{"compound": "bare p(2x2) Si(100) slab with buckled Si–Si dimers", "system": "band of the rock of CH3 bonded to Si (mixed with the antisymmetric Si-C stretch of CH3 bonded to Si; the 3rd highest in wavenumber of 3 such; 2 modes per cell) at the reacting site after the step SiMe3(NMe2) → SiMe3* + NMe2*, 1.2 nm² surface cell", "method": "rev-vdW-DF2", "remark": "not checked against measurements; the product may have lower forms", "IR band intensity per simulation cell (electric field along the surface normal) [km/mol]": 0.2}
{"compound": "Cl-covered GaAs(110) at a coverage of 8.9 Cl atoms/nm², starting from the clean surface", "system": "1.35 nm² supercell", "method": "r2SCAN+rVV10", "remark": "a rebuilt layer, which a real surface needn't reach; from a provisional projection", "avg. ICOHP (Ga–As back bonds, intact), before modification, surface Ga binding 1 added Cl [eV]": -4.97, "final-state average ICOHP of the unbroken back bonds to As of surface Ga atoms having 1 added Cl neighbours [eV]": -5.16}
{"compound": "(CH3)3SiCl* on an otherwise adsorbate-free Ta(110) facet", "system": "molecular adsorption, coverage 0.81 nm⁻²", "method": "r2SCAN+rVV10", "remark": "at best metastable, as a reacted form is lower in r2SCAN+rVV10", "Q_Bader(adsorbate), net [e]": -0.13, "ΔWF on adsorption [eV]": -1.59}
{"compound": "bixbyite indium oxide", "space_group": "Ia-3", "system": "substitutional N impurity at the O site neighboring a substitutional Zn impurity at the In site, C1 geometry, q = +1", "method": "PBEsol at r2SCAN's lattice", "N-O bond distance at the defect site [angstrom]": 1.379}
{"compound": "monoclinic (P21/c) HfO2 with Yb on 18.8% of the cation sites and compensating vacancies on 4.69% of the O sites", "system": "stress-free, one quasi-random Hf26Yb6O61 cell", "method": "HSE", "remark": "not checked against measurements; 4f levels left out", "calculated bandgap energy (counting any defect levels) [eV]": 5.30}
{"compound": "gaseous Si(OCH3)3(CH2CHCH3)", "method": "ωB97X-D3(BJ)", "dipole moment [D]": 1.40}
{"compound": "gaseous CaS", "system": "name: calcium monosulfide", "method": "ωB97M-V//ωB97X-D3(BJ)", "remark": "not checked against measurements", "first vertical ionization energy [eV]": 6.81, "AIE [eV]": 6.60, "EA_vert [eV]": 1.20, "electron affinity E(optimized neutral) − E(optimized anion) [eV]": 1.31, "vertical photodetachment energy of the anion [eV]": 1.34}
{"compound": "aqueous NH2OH + Ge(OH)3(OGe(OH)3) reaction that gives Ge(OH)3(ONH2) + Ge(OH)4", "system": "purely implicit solvation in pure water, undissociated molecules at 1 M", "method": "ωB97M-V/C-PCM//B3LYP-D4", "remark": "checked against only a few measurements", "Gibbs free energy of reaction at 25 °C [kJ/mol]": 10.7}
{"compound": "α-calcium fluoride", "system": "Cl interstitial", "method": "HSE", "shortest Cl–F bond length, q = +1 [angstrom]": 1.77, "shortest Cl–Ca bond length, q = -1 [angstrom]": 2.57}
{"compound": "gaseous BClI⁺", "system": "singlet, cation of: chloroiodoboron", "method": "ωB97X-D3(BJ)", "ZPE [eV]": 0.141}
{"compound": "a-Al2O3 with an OH site density of 7.2 sites/nm²", "system": "MoCl5 adsorbed on a full inhibitor layer of hexanethiol (bound by HexSH + OH* → C6H13S* + H2O; 4.5 per nm²), less one molecule per cell,, at a gas pressure of 10 Pa, in a 1.11 nm² simulation cell", "method": "transition-state theory on rev-vdW-DF2//r2SCAN+rVV10", "remark": "not checked against measurements; one patch of a glass that a learned potential made; the slab has a lower form; with estimated vibrations", "log10 of the equilibrium fractional coverage by the intact molecule at 400 °C, ignoring reactions": -8.2}
{"compound": "clean Si-Co-Si trilayer-terminated CoSi2(111)", "system": "F atom (in F5W; bonded to W; one of 3 alike) of reacted WF6 (split into F5W (on Co and Si) and F (on Si)), 0.91 nm⁻² coverage", "method": "r2SCAN on r2SCAN+rVV10 geometries", "remark": "other products may be lower", "ground-state q_Bader(F) [e]": -0.58, "Bader charge on F in the core-hole state, including the charge of the hole [e]": 0.03, "ΔN_Bader of the adsorbate (core-hole state minus ground state, overestimates charge transfer)": 0.80}